tetragonal CsCO in I4/mmm by r²SCAN => ab-plane effective electron mass 0.48 m₀, electron effective mass along [001] 0.87 m₀
BaCuScSe3 in P21/m by r2SCAN+rVV10 => effective electron mass in the b direction 0.33 m₀, electron effective mass at 3° from the a axis 0.51 m₀, me* at 3° from the ab-plane normal 10 m₀
AgCuRe2O8 in C2/m by r2SCAN+rVV10 => effective electron mass in the b direction 1.4 m₀, effective mass of electrons at an angle of 17° to [10−1] 1.9 m₀, effective mass of electrons at an angle of 3° to [101] 8.4 m₀
orthorhombic lithium actinium hafnium nitride (LiAcHf2N4) in Cmcm by r²SCAN => electron m* (∥ a) 0.22 m₀, effective electron mass in the b direction 0.49 m₀, electron effective mass along [001] 0.62 m₀
monoclinic magnesium manganese indium chloride (MgMnInCl5) in C2/c by r2SCAN+U+rVV10 => effective mass of electrons at an angle of 6° to [101] 0.87 m₀, effective mass of electrons at an angle of 10° to [10−1] 2.1 m₀, effective electron mass in the b direction 4.7 m₀
rhombohedral SrNi(SO4)2 in R-3 by r2SCAN+U => ab-plane effective electron mass 38 m₀
tetragonal lithium aluminum oxide (LiAlO2) in I4_1/amd by r²SCAN => ab-plane effective electron mass 0.46 m₀, electron effective mass along [001] 0.49 m₀
tetragonal radium silver fluoride (RaAgF4) in I4/mcm by r²SCAN => ab-plane effective electron mass 15 m₀
La6OsO12 in R-3 by r²SCAN => ab-plane effective electron mass 29 m₀, electron effective mass along [001] 15 m₀
Tl3SnV2F9 in P-3m1 by r2SCAN+U => ab-plane effective electron mass 1.1 m₀, electron effective mass along [001] 0.75 m₀
trigonal barium neptunium technetium oxide (BaNpTcO6) in P312 by r²SCAN => ab-plane effective electron mass 8.7 m₀
orthorhombic SrCeCuSe2S in Cmcm by r2SCAN+rVV10 => electron m* (∥ a) 0.49 m₀, effective electron mass in the b direction 0.80 m₀, electron effective mass along [001] 1.2 m₀
orthorhombic thallium nickel sulfide (Tl2Ni3S4) in Fmmm by r²SCAN => electron m* (∥ a) 0.40 m₀, electron effective mass along [001] 0.71 m₀, effective electron mass in the b direction 1.2 m₀
monoclinic lithium rhenium hydride (Li3ReH8) in Cm by r²SCAN => effective mass of electrons at an angle of 9° to the normal of the (100) plane 0.64 m₀, effective electron mass in the b direction 0.81 m₀, electron mass 9° off the c-axis 7.7 m₀
monoclinic PbP2O6 in P2_1/c by r²SCAN => effective electron mass in the b direction 0.82 m₀, me* (⊥ bc) 1.0 m₀, electron effective mass along [001] 1.5 m₀
tetragonal Cs2AuICl6 in I4/mmm by r2SCAN+rVV10 => ab-plane effective electron mass 0.17 m₀, electron effective mass along [001] 3.3 m₀